hybrid DFT (HSE06) gives an Au substitutional adjacent to a vanadium interstitial defect in Si (charge -1, spin 3/2, about C3v symmetry, nucleus: V with 9 Si at 2.49 to 2.72 Å and 1 Au at 2.61 Å, part of the defect and with the most spin) (remark: transition-metal guests' couplings missed their lab check; sensitive to the k-mesh; rough, as it's sensitive to the k-mesh; the orbital term is left out, and may be large) a principal ⁵¹V hyperfine value (smallest in size) of -13.6 MHz, a principal ⁵¹V hyperfine value (middle in size) of -13.6 MHz, a principal ⁵¹V hyperfine value (largest in size) of -30.5 MHz and a core-polarization part of the isotropic ⁵¹V hyperfine coupling of -193 MHz.